Simulation summary

Q: What does GGA-PBEsol give for orthorhombic ZnSiN2 [Pna21] (-2% uniaxial strain along [010])?
A: The longest distance from N to its first shell of neighbours is 1.752 Å and the mean transverse strain is 0.520 %.

Q: What does GGA-PBEsol give for Co₃Ni₃Cd₂N₂ [Pmmm, #47] (ε_[100] = +4.5%, uniaxial)?
A: The longest distance from N to its first shell of neighbours is 1.949 Å and the mean transverse strain is -1.207 %.

Q: What does r²SCAN give for YSc2N3 [C2/m] (+2% biaxial strain in the (100) plane)?
A: The longest distance from N to its first shell of neighbours is 2.432 Å and the strain normal to the (100) plane is -0.896 %.

Task: estimate the GGA-PBEsol result for Ta₂NbN₃ [Imm2, #44] (ε_[010] = -0.75%, uniaxial).
Answer: longest distance from N to its first shell of neighbours 2.220 Å and mean transverse strain 0.138 %

Q: What does GGA-PBE give for Ga₅AlN₆ [Cm, #8] (ε_[010] = -2.4%, uniaxial)?
A: The longest distance from N to its first shell of neighbours is 1.986 Å and the mean transverse strain is 0.549 %.

Task: estimate the LDA result for WMo6CrN8 [Pm] (-2% biaxial strain in the (001) plane).
Answer: longest distance from N to its first shell of neighbours 2.196 Å and strain normal to the (001) plane 1.144 %

Q: What does GGA-PBE give for Hf₃Zr₄N₇ [C2/m, #12] (biaxial ε∥ = +3%, (100) plane)?
A: The longest distance from N to its first shell of neighbours is 2.379 Å and the strain normal to the (100) plane is -2.208 %.

Q: What does GGA-PBE give for ScIn₂GaN₄ [Cmmm, #65]?
A: The longest distance from N to its first shell of neighbours is 2.403 Å.

Task: estimate the GGA-PBEsol result for Al₆N₃PAs₂ [Cm, #8] (ε_[001] = -1.5%, uniaxial).
Answer: longest distance from N to its first shell of neighbours 2.035 Å and mean transverse strain 0.494 %

Task: estimate the GGA-PBEsol result for Y₃Sc₄GaN₈ [Pmmm, #47] (ε_[100] = -2%, uniaxial).
Answer: longest distance from N to its first shell of neighbours 2.383 Å and mean transverse strain 0.445 %

Q: What does GGA-PBEsol give for SbGaNP [Pm] (-0.75% uniaxial strain along [001])?
A: The longest distance from N to its first shell of neighbours is 2.322 Å and the mean transverse strain is 0.230 %.

Task: estimate the GGA-PBE result for ZrGeSi4N8 [Pm] (-2.4% biaxial strain in the (001) plane).
Answer: longest distance from N to its first shell of neighbours 1.879 Å and strain normal to the (001) plane 1.758 %

Q: What does GGA-PBEsol give for Ge3Si3N8 [Cc] (+1% biaxial strain in the (001) plane)?
A: The longest distance from N to its first shell of neighbours is 1.876 Å and the strain normal to the (001) plane is -0.598 %.

Task: estimate the GGA-PBEsol result for InGa₅N₆ [Cm, #8] (biaxial ε∥ = -0.5%, (001) plane).
Answer: longest distance from N to its first shell of neighbours 2.115 Å and strain normal to the (001) plane 0.409 %

Q: What does GGA-PBEsol give for Ga₂AlN₃ [Immm, #71] (ε_[100] = -1%, uniaxial)?
A: The longest distance from N to its first shell of neighbours is 2.107 Å and the mean transverse strain is 0.202 %.

Q: What does GGA-PBE give for Mg₇SiN₆ [Ibam, #72]?
A: The longest distance from N to its first shell of neighbours is 2.234 Å.

Task: estimate the r²SCAN result for SiGe₅N₈ [Pm, #6] (biaxial ε∥ = -1.5%, (001) plane).
Answer: longest distance from N to its first shell of neighbours 1.861 Å and strain normal to the (001) plane 1.156 %

Task: estimate the r²SCAN result for Sn₂GeSi₃N₈ [Pm, #6] (ε_[001] = +2.4%, uniaxial).
Answer: longest distance from N to its first shell of neighbours 2.021 Å

Q: What does GGA-PBEsol give for TaNb₃CN₃ [Pmm2, #25] (ε_[001] = +1%, uniaxial)?
A: The longest distance from N to its first shell of neighbours is 2.282 Å and the mean transverse strain is -0.236 %.

Task: estimate the GGA-PBEsol result for Sc2AlInN4 [Pmm2] (-0.8% biaxial strain in the (001) plane).
Answer: longest distance from N to its first shell of neighbours 2.334 Å and strain normal to the (001) plane 0.447 %

Task: estimate the r²SCAN result for Hf2Ti2CN3 [Cm] (+1.6% biaxial strain in the (001) plane).
Answer: longest distance from N to its first shell of neighbours 2.274 Å and strain normal to the (001) plane -0.876 %

Q: What does GGA-PBEsol give for YSc₃AlN₅ [Cm, #8] (biaxial ε∥ = -0.5%, (010) plane) (remark: doubtful)?
A: The longest distance from N to its first shell of neighbours is 2.342 Å.

Q: What does r²SCAN give for ZrTa2NbN4 [Cmmm] (at 4.5 GPa)?
A: The longest distance from N to its first shell of neighbours is 2.225 Å and the change in volume is -1.362 %.

Q: What does GGA-PBEsol give for CrW₃C₂N₂ [Fmm2, #42] (biaxial ε∥ = -1.2%, (001) plane)?
A: The longest distance from N to its first shell of neighbours is 2.193 Å and the strain normal to the (001) plane is 0.704 %.